Computed values

Calculations on Ba3Sr3As2PBr3 (space group Cm) with PBEsol (remark: doubtful) yield a low-frequency dielectric constant of 14.0. With PBEsol, we obtain for InAl4AsSb4 (space group R3m) (uniaxial strain ∥ [11-20]: -0.75%) (remark: without LO-TO splitting) a highest-frequency Γ mode without LO–TO splitting of 349 cm^-1. With WC, we obtain for ScAuS2 (space group R3m) (remark: doubtful: it includes the strain energy of another functional's geometry) a total-energy difference E − E_R-3m of 88.72 meV per atom. With vdW-DF-C09, we obtain for MgHg2Zn2S5 (space group I-4m2) a calculated band gap of 0.83 eV.